## diamond cubic silicon in Fd-3m, substitutional antimony adjacent to substitutional sulfur, ground-state configuration in each charge state
DD-r2SCAN results
lowest principal value of the elastic dipole tensor for q = +1, E_F = E_VBM (positive = expansive): 2.1 eV
intermediate principal value of the force dipole tensor (elastic dipole, positive for dilation of the crystal) in the +1 charge state, E_F at the valence band top: 2.1 eV
most positive principal value of the elastic dipole tensor for charge state +1, Fermi level pinned at the VBM (positive for an expansive defect): 15.9 eV

## α-quartz silica, magnesium incorporated on the silicon sublattice adjacent to hafnium incorporated on the silicon sublattice, ground-state configuration in each charge state
DD-r2SCAN results
remark: the pair may not be bound; not checked against measurements
lowest principal value of the elastic dipole tensor for q = -2, E_F = E_VBM (positive = expansive): -6.2 eV
intermediate principal value of the force dipole tensor (elastic dipole, positive for dilation of the crystal) in the -2 charge state, E_F at the valence band top: 9.1 eV
most positive principal value of the elastic dipole tensor for charge state -2, Fermi level pinned at the VBM (positive for an expansive defect): 20.3 eV